Simulation summary

compound & system & method & remark & lg(k/s⁻¹) for passage over the barrier from the adsorbed state at 300 °C & lg(k/s⁻¹) for passage over the barrier from the adsorbed state at 400 °C \\
\hline
α-cristobalite SiO2(101) with 4.9 single silanols per nm² & reaction O-AsCl2* + H2O → O-AsCl(OH)* + HCl (co-reactant's ligand exchange; following O-H* + AsCl3 → O-AsCl2* + HCl; the grafted As is bonded to one O of the surface), 1.63 nm² cell & transition-state theory on RPBE//r²SCAN+rVV10 & r2SCAN+rVV10 missed its lab check on barriers; a higher saddle may lie on the way & 3.4 & 4.7 \\